DFT results

| compound | system | theory | remark | result |
|---|---|---|---|---|
| fluorinated monoclinic ZrO2(-111), with 18.0 F per nm² | reaction Zr(SCH3)2* + 2 F* → Zr vacancy + ZrF2(SCH3)2(g) at a top Zr atom (originally bonded to 6 F; already out on the surface, 6.4 Å from its lattice site), in a rebuilt form of the surface, 1.33 nm² cell | HSE06-D3(BJ)//r2SCAN+rVV10 | not checked against measurements; a state may be metastable; includes a rearrangement of the surface; the surface has many rebuilt forms, and lower ones may exist; the surface is metastable, as it has a lower form | ΔE_des of the etch product 3.76 eV |
| AlF3/α-AlF3(01-12) with one AlF3 unit added | reaction Al(OH)3* → Al(OH)3(g) at the added Al atom (originally bonded to 5 F), 1.92 nm² surface cell | ωB97M-V//r2SCAN+rVV10 | not checked against measurements; a state is an ion pair, not a neutral adsorbed molecule | ΔE_des of the etch product 4.49 eV |
| α-cristobalite SiO2(101) with 4.9 single silanols per nm² | band of the umbrella of CH3 bonded to Al (2 modes per cell) at the reacting site after the step Hf-O-H* + AlMe3 → Hf-O-AlMe2* + CH4 (earlier: HfCl4 binds at O-H and loses Cl as HCl, then H2O replaces the grafted group's Cl with OH, releasing HCl (three times)), 1.6 nm² cell | DFT (PBEsol) | not checked against measurements; the product may have lower forms; rough, from few k-points | integrated IR absorption intensity per cell, summed over both in-plane polarisations 89 km/mol |
| one adsorbed In atom on an Mo(100) substrate | - | DFT (PBEsol) | the same calculation in r2SCAN+rVV10 missed its lab check on metal adatoms | E_ads (vs. isolated atom, negative = bound) -3.998 eV |
| surface-hydroxylated anatase TiO2(001) (4.7 OH_t/nm²) | C atom (in C11H24N3Zr; bonded to 3 H and N; one of 6 alike) of reacted ZrCp(NMe2)3 (turned into C11H24N3Zr (with H from the slab, on O)), adsorbed at an areal density of 0.78/nm² | r2SCAN ΔSCF on r2SCAN+rVV10 geometries | its lab check passed, but had no case like this; the real surface's full reconstruction is left out; other products may be lower | EB(C 1s) (adsorbate-free surface E_vac = 0, calibrated to one experimental line) 290.66 eV |
| interstitial hydrogen close to the interface of SiO2 with the (11-20) face of 4H-SiC | 0.1 Å into the amorphous SiO2 from interface 1, bonded to 1 C at charge +1, bonded to 2 Si at charge -1, Fermi level at the VBM of 4H-SiC, against H2 molecules | HISS | one site in one model; not checked against measurements | ΔHf (q = +1) -0.64 eV; ΔHf (q = 0) 1.58 eV |
| interstitial H atom close to the interface of a-Al2O3 with bixbyite-type In2O3(001) | bixbyite In2O3, d = 2.6 Å from interface 2, coordinated by 1 O for q = +1 and by 1 In for q = -1 | hybrid DFT (HSE06) | one site in one model | net spin polarization N↑ − N↓ in charge state +1 0.00 Bohr magnetons; length of the shortest bond formed by the H atom, with O, charge state +1 0.974 Å; partial charge of the hydrogen atom from intrinsic atomic orbitals, charge state +1 0.38 e |
| ZnO(10-10) (wurtzite), fluorinated, 11.9 F per square nanometre | surface Zn atom (bonded to O and 2 F, and to 2 F of the adsorbate; 2.7 Å below the adsorbate-free surface's top heavy atom) beside reacted WF6 (split into F5W (on O and Zn) and F (on Zn)), adsorbed at an areal density of 0.75/nm² | r2SCAN ΔSCF on r2SCAN+rVV10 geometries | its lab check passed, but had no case like this; the surface is metastable, as it has a lower form; its calibration, in a metal, may not carry over; other products may be lower | EB(Zn 2p3/2) (adsorbate-free surface E_vac = 0, calibrated to one experimental line) 1029.06 eV |
| NiI* + * → Ni* + I* on Al-terminated NiAl(100), with * a surface site | - | optB88-vdW//rev-vdW-DF2 | this method puts whole depositions too far uphill | energy change of the surface reaction, each species adsorbed on its own 0.09 eV |
| amorphous La2Hf2O7 | reaction Hf-O + NH3 → Hf-NH2 + H-O of one molecule with one Hf-O bond, at one 2.02 Å bond picked as typical, with the attacked Hf bonded to 6 O, and the leaving O to 2 Hf and 1 La at angles of 104° and 138° to the bond | transition-state theory on r2SCAN+rVV10 | not checked against measurements; a learned potential made the glass; other bonds change too; may be several orders of magnitude too high; the search is unsure in glasses with a metal; includes the molecule's move from another atom, where it may react more easily; the attacked bond doesn't fully break; no tunnelling or back reaction | log10 of the rate constant in s⁻¹ from the pre-reaction complex at 25 °C -3.6 |
| clean Co(0001) surface | Si atom (in SiH; bonded to H, and to 3 Co of the surface) of the adsorbed product of the step SiH2* → SiH* + H* (earlier: SiH4 dissociates at its bond to H, then the fragment gives H to the face), adsorbed at an areal density of 1.19/nm² | r2SCAN+rVV10 | the product may have lower forms | bond distance R(Si–H) 1.49 Å; Si(adsorbate)-Co(surface) bond distance 2.21 Å; z coordinate relative to the highest non-hydrogen atom of the slab without adsorbate 1.8 Å |
| surface reaction Mo(HCl)(NH2)Cl4(ads) → Mo(NH2)Cl4(ads) + HCl(ads) on Mo/N-terminated β-Mo2N(001) | - | rev-vdW-DF2 | this method puts whole depositions too far uphill | energy change of the surface reaction, each species adsorbed on its own -2.41 eV |